When LiAuH2 (R-3m) (+1.5% uniaxial strain along [0001]) is calculated with HSE06, the calculated direct band gap is 1.088 eV.

We ran DD-RSH-CAM on NaBeP (P63/mmc) and found that its calculated direct band gap is 2.671 eV.

When K2FBr (R-3m) is calculated with MS2 (remark: doubtful: it includes the strain energy of another functional's geometry), the ΔE$_{f}$ is -2.22 eV per atom.

When KRhS$_{2}$ (P$\bar{3}$m1) is calculated with r2SCAN, the V/N is 20.2 Å³/atom.

When Ba$_{2}$InPO$_{6}$ (Fm$\bar{3}$m) (ε$_{biax}$ = +2.25% in the (001) plane) is calculated with DD-r²SCANH, the calculated direct band gap is 2.889 eV.

When ordered Cd$_{0.4}$Zn$_{0.6}$S$_{0.4}$Se$_{0.6}$ (Imm2) is calculated with RS-DDH, the calculated energy gap is 2.10 eV.

We ran r2SCAN on Cu$_{2}$ZnSnS$_{2}$Te$_{2}$ (Fmm2) and found that its wavenumber of the lowest-lying optical phonon at the Brillouin zone centre (negative if imaginary) is 56.86 cm⁻¹.

When Bi3AsO4F4 (P1) is calculated with r²SCAN+D3(BJ) (remark: without LO-TO splitting), the ω$_{max}$(Γ) is 745 cm⁻¹.